Simulation summary

TlHgInTe4 (space group I-4) / r²SCAN+rVV10 / formation energy from the elements -0.3 eV atom⁻¹
ZrMnIr2 (space group P4/mmm) / r²SCAN / maximum local magnetic moment 3.91 μB / saturation magnetization 0.00 T / absolute spin polarisation at the Fermi level 0.0 % / energy of the lowest non-ferromagnetic order relative to the ferromagnetic state -122 meV per magnetic atom
LiCdInF6 (space group P-31c, trigonal) / r²SCAN / theoretical direct gap Eg^dir 4.80 eV
W2MoTe6 (space group Cm, monoclinic) / HSE / theoretical direct gap Eg^dir 1.39 eV
Ni3Mn4O8 (space group R-3m) / r²SCAN+U / calculated density 5.56 g/cc / energy above the lowest-energy combination of other phases 46 meV per atom
MnF3 (space group R-3) / PBE+U / calculated density 3.22 g/cc; vs experimental value: MnF3 (triclinic, distorted rhombohedral, P-1): density 3.66 g/cm³ (powder, X-ray diffraction)
NaNbSe2 (space group P63/mmc) / GW (G0W0 from r²SCAN) / theoretical band gap Eg 1.1 eV
CrRhTe2 (space group P-3m1, trigonal) / r²SCAN / theoretical band gap Eg 0.0 eV
LiCdI3 (space group P-3m1, trigonal) / r²SCAN / high-frequency dielectric constant ε∞ (r2SCAN) 4.29
corundum-type In2O3 (space group R-3c) / HSE / theoretical direct gap Eg^dir 2.74 eV; vs experimental value: In2O3 (Ia-3): optical gap 3.75 eV (direct, undoped)
UHg2Zn2 (space group I4/mmm) / GGA-PBE / formation energy from the elements 0.2 eV atom⁻¹
EuCr2Os4Si2 (space group I4/mmm, tetragonal) / r²SCAN / formation energy from the elements -0.3 eV atom⁻¹